Simulation summary

solid Li(C12H25Si2)(tmeda) (C12H25Si2 has SMILES C[Si](C)(C)C1=C[C-]([Si](C)(C)C)CCC1), molecular crystal, space group Pna21, 4 formula units per primitive cell, an ordered model of a disordered crystal by r2SCAN+rVV10//rev-vdW-DF2 (remark: the same calculation in rev-vdW-DF2 missed its lab check on differences between like compounds) => static energy of sublimation ΔE_sub, phonons and molecular vibrations excluded 128.0 kJ mol⁻¹, subl. enthalpy (298 K, ΔE_static − 2RT approximation) 123.0 kJ mol⁻¹
hexagonal silicon carbide (SiC) in P6_3mc, molybdenum on the silicon sublattice at the Si core of a vacancy-type Frank partial, 4H polytype, b = 1/4[0001], line direction ⟨11-20⟩, fault plane (0001), lowest-energy core found, one defect every 12.3 Å along the line by r²SCAN (remark: this method missed its lab check in Si) => binding energy to the dislocation (positive = attractive) at a Fermi level 0.57 eV above the VBM 1.51 eV, binding energy to the dislocation (positive = attractive) at a Fermi level 1.74 eV above the VBM 1.42 eV
antimonselite (antimony selenide), bismuth at the antimony position (BiSb), at the 4c position, 6 × Se at ⟨d⟩ = 2.95 Å by HSE (remark: spin-orbit coupling matters here, and is left out; a charge may not be stable) => (+2/0) defect level above the top of the valence band 0.16 eV, (+2/0) defect level below the bottom of the conduction band 1.28 eV
ZB gallium arsenide, hafnium at the gallium position (HfGa), charge 0, spin 1/2, about D2 symmetry, nucleus: As with 3 Ga at 2.45 to 2.46 Å and 1 Hf at 2.58 Å, 2.58 Å from the atom with the most spin, mean of 4 alike by r2SCAN on HSE06 geometries (remark: another electronic state than HSE06's) => ⁷⁵As nuclear quadrupole coupling constant -105 MHz, site spin magnetisation (Voronoi-cell integration) 0.022 electrons
Rh5 cluster adsorbed on the clean (001) surface of monoclinic WO3, lowest-lying isomer found, unreacted with the support by r2SCAN+rVV10 (remark: this method missed its lab check; the program warned about an electronic state) => average adatom–adatom binding energy per atom of the cluster, isolated-adatom reference (positive = attractive) 0.41 eV, E_detach (one atom to an isolated adatom) 1.34 eV, formation energy per metal atom (reference: bulk metal) 1.89 eV, binding energy per atom relative to free atoms (positive = bound) 3.90 eV, energy to split into supported clusters of 3 and 2 atoms 2.48 eV
monoclinic HfO2 (P21/c) alloyed with Sr and W at 6.25% and 6.25% of the metal sites, respectively, σ = 0, single SQS configuration, Hf28Sr2W2O64 by r2SCAN+rVV10 => average Z*_Born(Sr) 2.64 e, average Z*_Born(Hf) 5.18 e, average Z*_Born(W) 6.76 e, average Z*_Born(O) -2.56 e
clean rutile SnO2(110), Si atom (in C3H9Si; bonded to 3 C, and to O of the surface) of reacted SiMe3Cl (split into C3H9Si (on O) and Cl (on Sn)), surface coverage 0.78 nm⁻² by r2SCAN ΔSCF on r2SCAN+rVV10 geometries (remark: not checked against measurements; other products may be lower) => Si 2p3/2 BE shift referenced to Si attached to 3 C and one Cl in chlorotrimethylsilane vapor -0.26 eV, initial state contribution to the Si 2p3/2 XPS shift relative to Si bonded to 3 C and Cl in SiMe3Cl vapour 0.76 eV, ΔBE_FS(Si 2p3/2) vs. Si bonded to 3 C and Cl in gas-phase (CH3)3SiCl -1.02 eV
oxidation of the Si–Si bond in the silicon cluster model Si(SiH3)(OH)2-SiH3 by HO2⁻ in aqueous solution, 1 further explicit water, etchant at 1 mol/L, an alternative to the lowest path found, multistep oxidation by LC-ωPBE-D3(BJ)/SMD//B3LYP-D4 (remark: this method missed its lab check; with so few waters the barrier may be far off) => largest free energy barrier at 25 °C measured from the reactants or any preceding minimum 38.7 kJ mol⁻¹
rhombohedral molybdenum disulfide, lithium at the molybdenum position (LiMo) by r2SCAN+rVV10 (remark: the spin is unsure) => number of unpaired spins in charge state 0 1, number of unpaired spins in charge state -3 0.0, local magnetic moment on the Li atom in charge state 0, within its PAW sphere 0.00 μB
α-alumina in R-3c, hafnium–lanthanum defect pair (HfAl–LaAl), charge 0, spin 1/2, about C3 symmetry, nucleus: La with 9 O at 2.16 to 2.98 Å, part of the defect, 3.0 Å from the atom with the most spin by HSE (remark: hardly checked against measurements for such a metal; the isotropic part lacks core polarization) => lanthanum-139 principal hyperfine constant closest to zero 15.8 MHz, ¹³⁹La A-tensor principal component (intermediate in magnitude) 15.8 MHz, lanthanum-139 principal hyperfine constant Azz (largest in magnitude) 31.8 MHz
ordered Hf0.5Zr0.5O2 in Pc, magnesium–vacancy defect pair (MgHf–VO), polar orthorhombic phase, Hf and Zr in alternate (001) planes, charge -1, spin 1/2, on the O site with 2 Hf and 1 Zr at a mean 2.11 Å, about C1 symmetry, nucleus: Mg with 5 O at 2.09 to 2.19 Å, part of the defect, 3.97 Å from the atom with the most spin by DD-PBE0 on HSE06 geometries => e²qQ/h for ²⁵Mg -7.50 MHz, site spin magnetisation (Voronoi-cell integration) 0.113 electrons
hydroxylated anatase TiO2(001), with 4.7 terminal OH per nm², surface O atom (bonded to 2 Ti, and to Si of the adsorbate; 0.7 Å below the adsorbate-free surface's top heavy atom) beside intact adsorbed Si(nPr)Cl3, coverage 0.78 per nm² by r2SCAN on r2SCAN+rVV10 geometries (remark: the real surface's full reconstruction is left out) => Bader atomic charge q(O) in the electronic ground state -1.45 e, atoms-in-molecules (AIM) charge on O with the core vacancy present and its charge counted -0.88 e
the aqueous cleavage of the Ge-H bond of GeH(SiH3)2-H (a cluster model of SiGe) by OH⁻ with N(CH3)4⁺, 3 further explicit waters, etchant at 1 mol/L, its parts already together, direct path with no adduct by ωB97M-V/SMD//B3LYP-D4 (remark: this method missed its lab check) => reactant-complex free energy at 25 °C, referenced to the free reactants 25.7 kJ mol⁻¹, intermediate free energy referenced to the free reactants (bond broken, entering group bonded to the centre, 25 °C) 110.4 kJ mol⁻¹, relative free energy of the second transition structure (H transfer) at 25 °C, with the sum of the isolated reactants set to zero 112.4 kJ mol⁻¹, free energy of the product complex with respect to the isolated reactants at 25 °C 18.5 kJ mol⁻¹
wurtzite BeO in P63mc, vacancy of O, net spin 0 μB at charge 0 and 1 μB at charge -1 by HSE (remark: one charge is never the lowest (negative U); the carrier changes its orbital on the way; from an extrapolated curve; such barriers missed their lab check, and real ones can be far lower) => electron capture barrier Eb (classical, CCD, initial charge state q = 0) 0.04 eV
alpha-AlF3 (01-12), 6-fold coordinated site, reaction Al* + 3 F* + Ga(NMe2)3(g) → Al vacancy + AlF2(NMe2)(g) + GaF(NMe2)2(g) at a top Al atom (originally bonded to 6 F), 1.92 nm² surface cell by RPBE//r2SCAN+rVV10 (remark: r2SCAN+rVV10 missed its lab check on which materials etch) => total reaction energy per atom removed 3.33 eV
β-Si3N4(10-10) slab capped with 4.5 NH2/nm² and 4.5 NH/nm², etch step (*N)Si(OH)3 + H2O(g) + H2O(g) → *NH + H2O(g) + Si(OH)4(g) (H2O breaking the last Si-N back bond, with a second H2O as the proton's relay; once the site has reacted with 2 H2O; the site also has a dative bond to *NH2), 1.32 nm² surface cell by rev-vdW-DF2//r2SCAN+rVV10 (remark: r2SCAN+rVV10 missed its lab check on barriers; a barrierless path may exist; a higher saddle may lie on the way; a lower path may exist) => activation barrier relative to the adsorbed reactants 1.13 eV, energy of the transition state with respect to the infinitely separated reactants -0.18 eV, Ea,rev (from an intermediate) 1.80 eV, overall energy barrier (largest increase from any state to a subsequent one, including desorption) 1.79 eV
monoclinic zirconia, lanthanum–tantalum defect pair (LaZr–TaZr), charge 0, atom: O with 1 Ta at 1.96 Å and 2 Zr at 2.16 to 2.21 Å, 2.0 Å from the defect by r2SCAN ΔSCF (remark: such values missed their lab check) => ΔEB(O 1s) relative to the same site in the perfect lattice 0.39 eV, O 1s binding energy minus its site-averaged value in the defect-free lattice 0.17 eV, O 1s initial-state CLS vs. the equivalent site in defect-free bulk 0.46 eV, final-state relaxation contribution to the O 1s BE shift from the perfect-lattice value at the same site -0.07 eV
ferroelectric LiTaO3 in R3c, Au on Ta's site by HSE (remark: spin-orbit coupling matters here, and is left out; less sure for a partly filled d or f shell; a charge may not be stable; the host's gap is unsure) => (+1/0) defect level above the top of the valence band 0.91 eV, (+1/0) defect level below the bottom of the conduction band 4.52 eV, (0/-1) defect level above the top of the valence band 2.65 eV, (0/-1) defect level below the bottom of the conduction band 2.78 eV, (-1/-2) defect level above the top of the valence band 2.66 eV, (-1/-2) defect level below the bottom of the conduction band 2.76 eV
wurtzite Al0.75Sc0.25N with O on 6.25% of the anion sites and compensating vacancies on 2.08% of the cation sites, (0001) film at +1% biaxial strain, one quasi-random Al35Sc12N45O3 cell, uniform polarization reversal through the layered hexagonal structure by GGA-PBEsol (remark: the same calculation in r2SCAN+rVV10 missed its lab check; real films switch at far lower fields) => forward-switching intrinsic Ec, from the steepest gradient of the energy–polarization path 20.1 MV/cm, intrinsic coercive field for backward switching, from the steepest slope of the energy path 18.8 MV/cm
homogeneous gas-phase protolytic reaction between MoBr4 and N2H4 producing Mo(NH2NH)Br3 and HBr by ωB97X-D3(BJ) => entropy of activation along the spin-triplet route from free reactants at 298 K (1 bar standard state) -162.3 J/(mol K), ΔE_ZPE (triplet TS minus separated reactants) -6.4 kJ mol⁻¹
a-InGaZnO (In:Ga:Zn = 2:3:1), O atom (bonded to 2 In, 1 Ga and 1 Zn; 2.15 Å from the defect) at an O vacancy with one H 6.0 Å away (charge -1; as H on metal; the missing O was bonded to 1 In and 2 Ga; the metals nearest to the vacant site are In at 2.0 Å, Zn at 2.3 Å, Ga at 2.5 Å, Ga at 3.0 Å and In at 3.1 Å) by r²SCAN (remark: such values missed their lab check; a learned potential made the glass; it may ionize in a larger cell; metals trap two of the electrons, and in HSE06 such forms are almost never as stable as charge +1) => C_Q(¹⁷O) 3.50 MHz, asymmetry parameter η of the electric field gradient tensor 0.27
interstitial O near the interface of amorphous HfO2 on amorphous InGa3Zn2O8, 0.3 Å into the amorphous InGa3Zn2O8 from interface 1, bonded to 1 O + 2 Zn at charge +1, bonded to 2 Hf + 2 Zn at charge -2 by HISS (remark: one site in one model; includes a wider rearrangement of the stack; the same calculation in HSE06 missed its lab check) => 0/-2 trap level above the valence band edge of amorphous InGa3Zn2O8 2.33 eV
dissociation of adsorbed SiHF2 into adsorbed SiF2 and H on Rh(100) by rev-vdW-DF2 (remark: this method missed its lab check; no saddle was found on the path) => maximum energy along the proposed reaction path, relative to the adsorbed reactant 0.00 eV
hexagonal ruthenium (Ru) in P6_3/mmc, brittle cleavage on a (0001) plane containing an interstitial hydrogen layer, H coverage 5.26 atoms nm⁻² or 1 per 3 primitive 1×1 cells, no net cell charge, cleavage through a 2.13 Å interlayer gap by PBEsol on rescaled r2SCAN geometries => change in relaxed work of separation per H atom (bulk-to-surface segregation energy, negative if embrittling) -0.99 eV, relative shift of the relaxed separation work from the pure-crystal value -13.8 %